Computed values

the reaction Ru(chd)(CO)3* → Ru(CO)3* + chd* on Ru(10-15), chd: 1,3-cyclohexadiene
functional: rev-vdW-DF2
remark: it probably has a faster way to split; DFT didn't follow the whole path
length of the breaking Ru-C bond in the transition state: 2.18 Å
imaginary frequency of the transition state (magnitude, rigid slab): 50 1/cm
net charge on the adsorbate at the saddle point (Bader partitioning): -1.68 e
ZPE correction to the forward barrier: -0.12 eV